DFT (r2SCAN) predicts that an O vacancy near the interface of a HfO2 and SiO2 bilayer on Si(110), HfO2 outermost (0.1 Å into the amorphous HfO2 from interface 2, the first interface of SiO2 with HfO2, at a site bonded to 2 Hf + 1 Si) (remark: one site in one model; shallow levels aren't counted; a nearby site is lower; a lower state of another sort isn't counted; a lower structure may be missing) has a thermodynamically stable charge state with the Fermi level at the Si valence band maximum of 2 e and a thermodynamically stable charge state for EF at the Si CBM of 0.00 e.
r2SCAN+rVV10//rev-vdW-DF2 gives solid Ru(C5H4Me)2 (molecular crystal, P21/c symmetry, primitive-cell Z = 4, hypothetical structure with the Fe analogue as template) (remark: the same calculation in rev-vdW-DF2 missed its lab check on differences between like compounds; melting and decomposition are ignored) a log10 vapour pressure (Pa) at 25 °C of -1.0.
B3LYP-D4/C-PCM predicts that the initial intermediate in aqueous-phase Ge–Si bond breaking by OH⁻ in the Ge(SiH3)(OH)2–SiH3 cluster model of SiGe (6 further explicit waters, etchant at 1 mol/L, associative path; at this point: adduct) has a distance between the central Ge and the leaving Si of 2.401 Å.
hybrid DFT (HSE06) predicts that N_O point defect close to the interface of amorphous Al2O3 on amorphous InGaZnO4 (1.8 Å deep in the a-InGaZnO4 layer measured from interface 2, bonded to 2 In and 2 Zn) (remark: one site in one model) has a net spin magnetic moment in charge state +3 of 0.00 μB, a d(N–O), shortest bond of the N atom, q = +3 of 1.399 Å and an intrinsic atomic orbital (IAO) partial charge of N in charge state +3 of -0.41 e.
PBEsol + Landauer transport gives Mn at the Σ13 (510)[001] symmetric tilt grain boundary in bcc Mo (substituting for Mo, 3.95 solute atoms per nm²) (remark: the same calculation in r2SCAN missed its lab check on pure metals' clean boundaries; the functionals differ widely on the added resistance; what a magnetic solute adds depends strongly on the functional; the functionals differ on the solute's moment; may not be converged; its magnetic state is unsure) a solute contribution to the specific grain boundary resistance of 0.067 fΩ m², a resistance-area product of 0.627 fΩ m², a R̄ of 44.4 % and an area-normalized Landauer conductance of 0.7076 ×10¹⁵ S/m².
harmonic transition-state theory on RPBE//rev-vdW-DF2 gives the reaction Ni(EtCp)2* → Ni(cyclo[C(CHCH3)CHCHCHCH])(EtCp)* + H* on Ni/Si-terminated NiSi(111) precovered with 5.2 Cl per nm² (1.54 nm² surface supercell) (remark: the layer rearranges into a higher form than its reference, and a lower one may exist; the search may have missed a lower arrangement of the layer; any barrier to entering the layer is left out; may be too fast, as any rise to the separated fragments isn't counted) a log10 of the reactive uptake coefficient at 300 °C, excluding site blocking by the layer of -19.8.
r2SCAN-D4/SMD//B3LYP-D4 predicts that the aqueous cleavage of the Ga-O bond of GaF2(H2O)-OGa(OH)2(H2O) (a cluster model of Ga2O3) by H3PO4 (3 further explicit waters, etchant at 1 mol/L, a path on which the metal first binds the new group) (remark: this method missed its lab check; the change with temperature is unreliable; the metal has fewer neighbors than in many solids, so may react far more easily than its film; the metal may hold too few waters; ωB97M-V's barriers on metals are below measured ones; forms with a further bridge, which can be much lower, were left out) has a decadic logarithm of the Eyring–Polanyi rate per bond in s⁻¹ at 80 °C with etchant at 1 mol dm⁻³ of 8.1 and a decadic logarithm of the Eyring–Polanyi rate per bond in s⁻¹ at 160 °C with etchant at 1 mol dm⁻³ of 9.0.
r2SCAN ΔSCF predicts that a Ga atom (with a share of the trapped electrons; neighbours O at 1.91, 1.98 and 1.99 Å; nearest metal Zn at 2.44 Å; 1.62 Å from the defect) at an O vacancy holding one H (charge -1; as H on metal; the missing O was bonded to 1 Ga and 3 Zn; nearest metals Ga at 1.6 Å, Zn at 1.8 Å, Zn at 2.1 Å, Zn at 2.7 Å and Ga at 3.2 Å) in amorphous GaZnO_x (Ga/Zn = 1/5) (remark: not checked against measurements; a learned potential made the glass; metals trap two of the electrons, and in HSE06 such forms are almost never as stable as charge +1; without the cell's charged background, about 0.2 eV higher per unit of positive charge) has a Ga 2p binding energy relative to the average for gallium in the defect-free film of -0.36 eV.
rev-vdW-DF2 predicts that an ordered monolayer of the alkene C8H3F5 (Si-H* + R-CH=CH2 → Si-CH2CH2R*, R = pentafluorophenyl) on Si(111):H (1 H per topmost Si) (packing density 3.13 molecules/nm², 2 per supercell) (remark: this kind of calculation missed its lab check; such changes were mostly too negative) has a vacuum level shift ΔE_vac on coating, excluding band bending of 0.91 eV.
BEEF-vdW on rev-vdW-DF2 geometries predicts that an ordered monolayer of the phosphonic acid C6H2F5O3P (R-PO(OH)2 → RPO3H* + ½ H2, R = pentafluorophenyl) on clean Cu(100) (remark: not checked against measurements; a small difference, which magnifies errors) has a ΔE_rxn per additional molecule for a coverage change from 2.63 to 3.16 nm⁻² (exothermic if negative) of -2.2 eV and a ΔE_rxn per additional molecule for a coverage change from 3.16 to 3.94 nm⁻² (exothermic if negative) of -2.1 eV.
hybrid DFT (HSE06) predicts that the F_i–Nb_Hf pair in monoclinic HfO2 (lowest-energy configuration for each charge state) (remark: the supercell may bias an open shell's anisotropy; not checked against measurements) has a minimum principal component of the elastic dipole tensor, charge state -1, Fermi level at the valence band maximum (positive for expansion) of -0.6 eV, an intermediate principal component of the defect elastic dipole in charge state -1, Fermi energy at the valence-band maximum, positive for a defect that expands the host of 1.5 eV and a P_max(q = -1, EF = E_VBM), largest eigenvalue of the elastic dipole tensor (positive = expansion) of 3.3 eV.
HISS gives interstitial hydrogen near the interface between amorphous HfO2 and the underlying amorphous Al2O3 (1.9 Å deep in the amorphous Al2O3 measured from interface #1, number of bonds: 1 to O for charge +1 e, 2 to Al for charge -1 e) (remark: one site in one model; a metastable level in HSE06; the H stays a proton, with its electrons on the stack's own atoms; the same calculation in HSE06 missed its lab check) a (+1/0) charge transition level above the VBM of amorphous HfO2 of 6.06 eV.
rev-vdW-DF2 on r2SCAN+rVV10 geometries gives one triplet O2 molecule in amorphous Si44O66 cell representing SiOₓ at x = 1.5 (remark: not checked against measurements; the glass is a bond-switching model; the search can miss sites where the gas takes an electron or reacts) a median permeation activation energy EP (5 cells, maximum along the most favorable pathway through the glass, measured from the free gas) of 0.71 eV and a migration barrier from the lowest-energy site to the highest saddle point on the most favorable path through the glass, median across 5 simulation cells of 0.94 eV.
harmonic transition-state theory on RPBE//rev-vdW-DF2 gives the reaction Rh(CH2CHCH2)3* → Rh(CH2CHCH2)2(CH2CHCH)* + H* on Rh(111) precovered with 3.8 NH per nm² (1.57 nm² cell) (remark: may be too fast, as any rise to the separated fragments isn't counted; the reactant is unbound in this method, so this means little) a base-10 logarithm of the forward reaction rate constant in s⁻¹ at 200 °C of 9.6, a base-10 logarithm of the forward reaction rate constant in s⁻¹ at 300 °C of 10.3 and a base-10 logarithm of the forward reaction rate constant in s⁻¹ at 400 °C of 10.9.
DFT (r2SCAN) gives a free-standing 1.23 nm thick (11-20) film of Cu2Al3 (P-3m1) (6 atomic layers) a density of states at the Fermi level of 0.254 states/(eV atom).
PBEsol on HSE06 geometries predicts that the V_Hf–W_Hf pair in ordered Hf0.5Zr0.5O2 (No. 7) (polar orthorhombic phase, Hf and Zr in alternate (001) planes, charge -3, spin 1/2, about C1 symmetry, nucleus: Zr with 7 O at 2.03 to 2.26 Å, 3.42 Å from the atom with the most spin) (remark: hardly checked against measurements for such a metal; the isotropic part lacks core polarization) has a ⁹¹Zr anisotropic hyperfine coupling constant b (A∥ = a + 2b) of -0.76 MHz.
r2SCAN+rVV10 gives the etch step (*Ge)3GeBr + Br(g) → (*Ge)2GeBr2 + *Ge• (Br• breaking the Ge-Ge back bond) on Ge(111) covered by 1 ML H (one per top Ge atom) (surface unit cell of 1.25 nm²) (remark: its electronic state is in doubt; without the halogen atom's spin-orbit coupling) a zero-point contribution to the reaction energy, referenced to the separated reactants and taken to the product of 0.01 eV.
hybrid DFT (HSE06) gives the V_Y–F_O pair in cubic Y2O3 (No. 206) (charge -1, spin 1/2, on the Y site with 6 O at a mean 2.28 Å, about C1 symmetry, nucleus: Y with 6 O at 2.23 to 2.32 Å, 2.3 Å from the atom with the most spin) (remark: this charge is never the stable one; the isotropic part lacks core polarization) a smallest-magnitude principal component of A(⁸⁹Y) of 5.65 MHz, an yttrium-89 principal hyperfine coupling of intermediate magnitude of 6.84 MHz and a ⁸⁹Y hyperfine A-tensor eigenvalue of largest magnitude of 7.13 MHz.
HSE06 ΔSCF on r2SCAN+rVV10 geometries gives a surface Zr atom (bonded to 6 O, and to S of the adsorbate; 1.1 Å below the adsorbate-free surface's top heavy atom) beside intact adsorbed MeSH on pristine monoclinic ZrO2(-111) (areal coverage of 0.75 per square nanometer) (remark: its lab check passed, but had no case like this; its calibration, in a metal, may not carry over; at best metastable, as a reacted form is lower; less sure for a transition metal in a compound) a Zr 3d5/2 core ionization energy (relative to the vacuum level of the surface with no adsorbate, calibrated using one experimental peak) of 186.85 eV.
RPBE//rev-vdW-DF2 predicts that the reaction O2* → 2 O* on Ru(10-15) precovered with 2.4 Me-amd per nm² (1.69 nm² cell, Me-amd: N,N'-dimethylacetamidinate) has an Ea,rev (from separately adsorbed products) of 3.38 eV.
ωB97M-V//r2SCAN+rVV10 gives the reaction La(HCOO)2* + Cl* + HCOOH(g) → La(HCOO)3* + HCl(g) at a top La atom (originally bonded to 8 Cl) on LaCl3 (10-10) surface (surface unit cell of 1.96 nm²) (remark: not checked against measurements) an energy change on ligand uptake of -0.07 eV.
DFT (r2SCAN) gives an O atom (bonded to 1 In and 3 Zn; to 1 In and 2 Zn without the defect; 3.37 Å from the defect) at two interstitial H from a split H2 (charge 0; as one H on metal and a hydroxyl; the metals nearest to either H are Zn at 1.9 Å, In at 1.9 Å, Ga at 2.4 Å, In at 2.5 Å and Zn at 3.2 Å) in low-density amorphous structure of InGaZnO4 at 4.75 grams per cubic centimetre (remark: such values missed their lab check; a learned potential made the glass) a nuclear quadrupole coupling constant C_Q of ¹⁷O of -1.03 MHz and an EFG asymmetry parameter η of 0.54.
DFT (r2SCAN) gives H_i near a-SiO2 on β-Ga2O3(-201) (1.6 Å deep in the amorphous SiO2 measured from interface #2, number of bonds: 1 to O for charge +1 e, 1 to Ga for charge -1 e) (remark: one site in one model; shallow levels aren't counted; its depth differs with its charge) a stable charge across the gap of β-Ga2O3 of 1 e.
binary-encounter-Bethe (BEB) theory on G0W0 levels//ωB97X-D3(BJ) gives gaseous CH3C≡CH (name: propyne) (remark: this method missed its lab check) a peak total electron-impact ionisation cross-section of 7.39 Å².